Compound  Case  Functional  Remark  Intensity-weighted average harmonic wavenumber [cm-1]
otherwise H-covered Si(001)-2×1  band of the bend of SiH bonded to Ge and two Si (2 modes per cell) at the reacting site after the step Si2H6(g) → Si2H5* + H* (at the two atoms of one dimer (bare Si and bare Ge)), 2.4 nm² cell  DFT (PBEsol)  the product may have lower forms  586